First-principles data

At the hybrid DFT (HSE06) level, CaMgO4 (P-1) (P-1 order with 58% unlike pairs) shows an energy relative to the P21/c order of 12.99 meV/atom. At the MACE-MPA-0 (machine-learned potential) level, ScNb2O6 (P21) shows an energy relative to the P21/c order of 0.556 meV/atom. According to hybrid DFT (HSE06), SnGeSe2 (Pmc21) (remark: doubtful: it includes the strain energy of another functional's geometry) has an energy relative to the P21/c order of 2.756 meV/atom.